1. NbRh<sub>3</sub> in No. 221: HSE06 hybrid DFT (remark: not checked against measurements) Fermi surface area summed over both spins 28.6 Å⁻², mean Fermi velocity 7.70 ×10⁵ m/s, density of states at the Fermi level 0.364 states/(eV atom)
2. Nb(CH<sub>3</sub>)<sub>3</sub>Cl<sub>2</sub>* + H* → Nb(CH<sub>3</sub>)<sub>2</sub>Cl<sub>2</sub>* + CH<sub>4</sub>* on Si-terminated NbSi<sub>2</sub>(10-12): harmonic transition-state theory on rev-vdW-DF2 (remark: this method missed its lab check on barriers) log10 of the forward rate constant in s⁻¹ (200 °C, per site at unit coverages) 4.3, log10 of the forward rate constant in s⁻¹ (300 °C, per site at unit coverages) 6.0, log10 of the forward rate constant in s⁻¹ (400 °C, per site at unit coverages) 7.1
3. a-MoO<sub>3</sub> with 4.1 OH/nm² (Mo native oxide model), MoCl5 adsorbed on a full inhibitor layer of 3-hexyne (bound by hexyne + H* → C6H11*; 2.7 per nm²), less one molecule per cell,, cell footprint 1.46 nm², gas pressure set to 10 Pa: transition-state theory on rev-vdW-DF2//r2SCAN+rVV10 (remark: not checked against measurements; one patch of a glass that a learned potential made; with estimated vibrations) log10 of the equilibrium fractional coverage by the intact molecule, ignoring reactions (400 °C) -9.8
4. Pca2₁ HfO<sub>2</sub> with 3.12% Al on cation sites and 1.56% F on anion sites, zero stress, single Hf<sub>31</sub>AlO<sub>63</sub>F SQS, single domain, axis 1 ∥ long axis, axis 3 ∥ P (fluorite reference): r2SCAN+rVV10 (remark: not checked against measurements) elastic constant C11 383 GPa, elastic constant C22 410 GPa, elastic constant C33 405 GPa, elastic constant C23 134 GPa, elastic constant C13 110 GPa, elastic constant C12 146 GPa
5. Heusler LiAg<sub>2</sub>In: PBEsol + Boltzmann transport with electron-phonon scattering (remark: the same calculation in r2SCAN missed its lab check) phonon-limited resistivity at 295 K 6.87 μΩ cm, electron mean free path at 295 K, as ρλ over the phonon-limited resistivity 13.6 nm
6. SrRh2As2 in I4/mmm, r2SCAN structure: HSE06 hybrid DFT mean Fermi velocity 7.07 ×10⁵ m/s
7. [Ru(C<sub>3</sub>H<sub>3</sub>O<sub>4</sub>)(H<sub>2</sub>O)<sub>4</sub>]²⁺ complex in water, octahedral, doublet, ligand bound by 2 carboxyl O, protonated at carboxyl O; ligand, in any protonation state: malonate: ωB97M-V/SMD//B3LYP-D4 with no outer waters HOMO energy -10.185 eV, LUMO energy (may be a diffuse state) -1.526 eV, continuum solvation energy -1004.8 kJ/mol, dipole moment (about the center of mass) 20.53 D
8. SiO<sub>2</sub> layer on the (110) surface of silicon, Si atom (bonded to 4 Si at 2.35 to 2.36 Å; 2.5 Å from the defect's centre; 8.4 Å into the Si from the interface) at interstitial H (charge -1; 8.2 Å into the Si from the interface) in a stack: HSE06 ΔSCF (remark: atoms' shifts narrowly missed their lab check; one small model of the interface; the frozen core made Si's shifts 12% too large in test molecules) core-level Si 2p binding-energy shift (relative to the mean line inside the Si without the defect) -0.38 eV
9. clean Cu(111), bis(ethylcyclopentadienyl)ruthenium adsorbed on a full inhibitor layer of methanethiol (bound by MeSH → CH3S* + ½ H2; 6.1 per nm²), cell footprint 1.48 nm², gas pressure set to 10 Pa: transition-state theory on r2SCAN+rVV10 (remark: not checked against measurements; with estimated vibrations) log10 of the equilibrium fractional coverage by the intact molecule, ignoring reactions (250 °C) -7.9
10. Sc_Ga–O_N complex at the 180° domain wall lying in the (21-30) plane of wurtzite GaN, IDB*, kink density 1 per 2.5 cells, wall displacement via kink migration, defect charge state q = +1, located at (0.333, 0.667, 0) and (-0.333, 0.333, 0) in the non-polar reference (parent) cell, wall coverage one per 87 Å²: PBEsol on r2SCAN+rVV10 geometries (remark: not checked against measurements; uncorrected for its images' field, which can attract the wall) binding energy to the wall (positive if they attract) 0.278 eV, size of its energy difference between the two domains 0.000 eV
11. coherent epitaxial Os film on W(100): r2SCAN+rVV10 biaxial misfit strain (positive if stretched) (against bcc (100) at the same volume per atom) 4.3 %
12. the reaction CHC* → CH* + C* on Ir(211): harmonic transition-state theory on optB88-vdW//rev-vdW-DF2 (remark: the same calculation in rev-vdW-DF2 missed its lab check on barriers) log10 of the forward rate constant in s⁻¹ (200 °C) -0.4, log10 of the forward rate constant in s⁻¹ (300 °C) 1.9, log10 of the forward rate constant in s⁻¹ (400 °C) 3.6, log10 of the backward rate constant in s⁻¹ (300 °C, per site at unit coverages) 3.4